At the BLYP level, Si5Sn7 in P3m1, no. 156 (uniaxial [11-20] strain of +2.4%, laterally clamped) (remark: doubtful: the k-mesh, or the interpolation on it, may be too coarse) shows a density of states within about 0.4 eV of the Fermi level of 0.171 states/eV per atom.